Formula, Space group, System, Method, Remark, Result
γ′-Fe4N, Pm-3m, "(110) surface, ending in half a plane of Fe over Fe2N", r²SCAN, -, local magnetic moment of the topmost Fe atoms 2.76 Bohr magnetons
AgZnPS4, Pna2_1, Al(Zn), HSE, further charges may be stable, transition level ε(+/-) measured from the VBM 2.55 eV; transition level ε(+/-) measured down from the CBM 0.85 eV; transition level ε(-/3-) measured from the VBM 3.29 eV; transition level ε(-/3-) measured down from the CBM 0.11 eV
CuMoO4-III, -, "(101) facet, top layer O, then O, from the bulk band edges", HSE, -, EA 5.74 eV
Sc3RhSi3, Pnma, "neutral V(Si), site 4c at 0.34 0.25 0.75, Si-rich", r²SCAN, -, formation energy 2.79 eV
rutile TiO2, P42/mnm, Au on Ti's site, r2SCAN with HSE06 band edges, further charges may be stable, transition level ε(+/-) measured from the VBM 1.65 eV; transition level ε(+/-) measured down from the CBM 1.73 eV; transition level ε(-/2-) measured from the VBM 2.22 eV; transition level ε(-/2-) measured down from the CBM 1.17 eV; transition level ε(2-/3-) measured from the VBM 2.44 eV; transition level ε(2-/3-) measured down from the CBM 0.95 eV
ordered W0.5Mo0.5Se2, P-6m2, "(0001) facet, top layer Se, then Mo, from the bulk band edges", HSE, -, EA 3.86 eV
Bi2W2O9, Pbcn, -, r²SCAN, -, energy above the convex hull 0.0 meV/atom; cohesive energy (E_coh) 5.54 eV atom⁻¹; volumetric mass density 8.73 g/cm^3; formation energy with SOC -1.910 eV atom⁻¹
Tl2Au2P2Se6, C2/m, "(100) facet, top layer Tl, then Se and 2 Se", r2SCAN+rVV10, -, surface energy 0.36 J m⁻²
BaTi2O5, Pnma, "Ta(Ti), site 4c at 0.27 0.25 0.9, in the growth that favours it most", r2SCAN with HSE06 band edges, further charges may be stable, ΔH_f (E_F = E_VBM + E_g/2) -1.12 eV
zinc-blende GaSb, F-43m, Si on Sb's site next to a vacancy of Sb, HSE, Si_Sb–v_Sb can rearrange into a lower defect; v_Sb can rearrange into a lower defect, pair binding energy for Si(Sb)^{-} + V(Sb)^{+} + 2 h⁺ -> (Si(Sb)-V(Sb))^{2+} (> 0 is attractive) 0.51 eV; pair binding energy for Si(Sb)^{-} + V(Sb)^{+} -> (Si(Sb)-V(Sb))^{0} (> 0 is attractive) 0.33 eV
BaSF, C2/m, "(111) facet, top layer SF, then 2 Ba", r²SCAN, -, surface energy 0.38 J m⁻²
SrRh2O6, P-31m, "(0001) facet, top layer a half-occupied layer of Sr, then 3 O", r²SCAN, -, surface energy 0.90 J m⁻²